Crystal	System	Theory	Remark	Infrared intensity (per cell, field normal to the surface) [km/mol]
Si(100)-(2×1) with 0.5 ML OH and 0.5 ML H (one of each on every dimer, OH all on one side of the row)	band of the bend of OH bonded to Si (2 modes per cell) at the reacting site before the step O-H* + MoO2Cl2 → O-MoO2Cl* + HCl, A_cell = 1.2 nm²	r2SCAN+rVV10	not checked against measurements; this method's intensities are noisy on Si and Ge, and weak ones by twofold or more	73
(101) surface of α-cristobalite SiO₂ with 4.9 Q³ silanols/nm²	band of the rock of CH3 bonded to N (the 3rd highest in wavenumber of 4 such; one mode per cell) at the reacting site after the step O-H* + SiMe2(NMe2)2 → O-SiMe2(NMe2)* + HNMe2, A_cell = 1.6 nm²	PBEsol	not checked against measurements; the product may have lower forms	0.0